| Crystal | Space group | System | Functional | Remark | Result | lab value |
|---|---|---|---|---|---|---|
| GaZn3Mg4 | P4/mmm, tetragonal | - | DFT-HSE06 | - | computed energy gap 0.00 eV | - |
| SrBaO4 | Cmmm, orthorhombic | -1% biaxial strain parallel to (100) | RS-DDH | - | computed energy gap 5.42 eV | - |
| Sr2OIBr | Ima2 | -1.5% biaxial strain in the (100) plane | vdW-DF-cx | - | mean atomic volume 28.7 Å3/atom | - |
| GaW2C | Cm, monoclinic | - | HSEsol | - | mean atomic volume 12.9 Å3/atom | - |
| RbNaTe | F-43m, cubic | - | RS-DDH | - | computed energy gap 3.33 eV | - |
| C15 Co2La | Fd-3m, cubic | - | DFT-HSE06 | - | lowest optical phonon frequency at Γ (imaginary shown as negative) 89.49 cm⁻¹ | - |
| LaSiAl | P63/mmc, hexagonal | - | optPBE-vdW | doubtful | density of states within about 0.2 eV of the Fermi energy 0.333 states/eV per atom | - |
| Ir3Ge | I4/mcm, tetragonal | - | DFT-PBEsol | - | E_f -0.11 eV/atom | - |
| Al2In2PSb3 | Pmm2, orthorhombic | same cell size and shape as In2Al2AsSb3 | DFT (LDA) | - | computed energy gap 0.36 eV | - |
| chalcopyrite SnZnAs2 | I-42d, tetragonal | 2 GPa | DFT-r2SCAN | - | lattice parameter a 5.805 Å; c 11.65 Å; crystal density 5.647 g/cc; ⟨dNN⟩ 2.479 Å; avg. NN distance at the Sn site (4 neighbors) 2.601 Å | SnZnAs2 (chalcopyrite, I-42d) at ambient pressure: a = 5.851, c = 11.704 Å (298 K), density 5.53 g/cm³ (pycnometric) |
| BaCuGe3 | I4mm | - | DFT-r2SCAN | without LO-TO splitting | highest Γ-point phonon frequency 204 cm⁻¹ | - |
| AgCuSc2 | P4/mmm, tetragonal | - | MACE-MPA-0 (machine-learned potential) | - | lowest optical phonon frequency at Γ (imaginary shown as negative) 93.51 cm⁻¹ | - |
| CuAg3La2 | Cm, monoclinic | - | DFT-r2SCAN | - | electron-phonon mass enhancement parameter λ 0.619; electronic MFP λe (T = 300 K) 3.614 nm | - |
| ZrSrBaS4 | P21/m, monoclinic | - | MACE-MPA-0 (machine-learned potential) | - | lowest optical phonon frequency at Γ (imaginary shown as negative) -69.17 cm⁻¹ | - |
| GeHf2SiSb2 | P-4m2 | on the lattice of GeNb2SiSb2 | DFT-PBEsol | - | density of states within about 0.2 eV of the Fermi energy 0.303 states/eV per atom; Drude plasma energy ħω_p averaged over directions 4.641 eV; bare in-plane plasma frequency ωp,ab 5.327 eV; c-axis Drude plasma frequency 2.804 eV; orientationally averaged ρλ figure of merit 17.05 10⁻¹⁶ Ω m²; basal-plane resistivity scaling figure of merit (ρ0λ) 12.95 10⁻¹⁶ Ω m² | - |
| gamma-SnCsBr3 | - | - | DFT-PBEsol | - | mean atomic volume 35.8 Å3/atom | - |
| Sr6S5Se | C2/m, monoclinic | (001) plane strained biaxially by +2.25%, remaining dimensions unchanged | DFT-PBEsol | - | lowest optical phonon frequency at Γ (imaginary shown as negative) 89.94 cm⁻¹ | - |
| La2S2Se | Immm, orthorhombic | - | HSEsol | - | computed energy gap 2.93 eV | - |
| AuZr2Y | P4mm, tetragonal | same cell size and shape as YZr2Ni | DFT-PBEsol | - | room-temperature resistivity 52.4 μΩ·cm | - |
| K2LiTlCl6 | Fm-3m | - | DFT-r2SCAN | without LO-TO splitting | highest Γ-point phonon frequency 290 cm⁻¹ | - |
| Pb2AgLiI6 | R3, rhombohedral | - | MACE-MPA-0 (machine-learned potential) | - | C44 1.99 GPa; polycrystalline Poisson's ratio ν (Hill average) 0.436; longitudinal sound speed in the polycrystalline material 1.916 km s⁻¹; S-wave velocity of the polycrystalline material 0.643 km s⁻¹; θD^el 64.10 K | - |
| Na2CsF3 | Immm, orthorhombic | - | AK13 | - | mean clamped-ion dielectric constant 1.883; polarization-averaged long-wavelength refractive index 1.372 | - |
| GaCuPdBa | R3m, rhombohedral | - | SCAN+rVV10 | - | density of states within about 0.2 eV of the Fermi energy 0.571 states/eV per atom; average vF 5.501 10⁵ m/s | - |
| SnNa2STe2 | P3m1, trigonal | - | DFT-r2SCAN | - | lowest optical phonon frequency at Γ (imaginary shown as negative) 40.57 cm⁻¹ | - |
| ZrS2 | R-3m | +3% biaxial strain in the (0001) plane | r²SCAN+rVV10 | - | mean atomic volume 24.3 Å3/atom | - |
| MoN | P63/mmc, hexagonal | (10-10) plane strained biaxially by +2.4%, remaining dimensions unchanged | DFT-PBEsol | - | density of states within about 0.2 eV of the Fermi energy 0.410 states/eV per atom; elastic strain energy 31.84 meV atom⁻¹; direction-averaged in-plane stress σip (positive for tension) 20.38 GPa | - |
| WN | P-62m | - | DFT-r2SCAN | - | crystal density 15.09 g/cc; ⟨dNN⟩ 2.026 Å; lattice parameter a 5.084 Å; c 2.918 Å; d_avg (W site to first-shell neighbours) 2.112 Å | WN (hexagonal, P-6m2): density 15940 kg/m³, or 15.94 g/cm³ |
| Co4AlTa | F-43m, cubic | - | TM | - | computed energy gap 0.00 eV | - |
| Ga2Mo5Hf | P-4m2, tetragonal | - | DFT-r2SCAN | - | E_f -0.18 eV/atom | - |
| AlSc2Ga2N5 | R-3m | - | PET-OMAD-S (machine-learned potential) | - | E_f -1.14 eV/atom | - |
| HfBaN2 | I-42d, tetragonal | - | DFT-HSE06 | - | E_f -1.33 eV/atom | - |
| NaYAs2O7 | C2 | - | DFT-r2SCAN | - | lattice parameter a 7.123 Å; b 9.165 Å; c 4.966 Å; crystal density 3.917 g/cc; ⟨dNN⟩ 1.785 Å; lattice angle β of the conventional cell 102.1 degrees | - |